{"formula": "low quartz (SiO2)", "case": "H in an interstitial position neighboring Hf replacing Si, total magnetization (μB): 0 for q = +1, 1 for q = 0", "xc": "r2SCAN", "remark": "one charge is never the lowest (negative U); such values missed their lab check", "reorganisation energy λ for q = +1, starting at the q = 0 equilibrium geometry [eV]": 2.00, "Huang–Rhys factor for lattice relaxation after the charge-state change 0 → +1, evaluated in charge state +1": 68, "effective phonon frequency ħΩ for charge state +1 in the +1/0 configuration coordinate diagram [meV]": 26, "reorganisation energy λ for q = 0, starting at the q = +1 equilibrium geometry [eV]": 1.49, "Huang–Rhys factor for lattice relaxation after the charge-state change +1 → 0, evaluated in charge state 0": 47, "effective phonon frequency ħΩ for charge state 0 in the +1/0 configuration coordinate diagram [meV]": 26}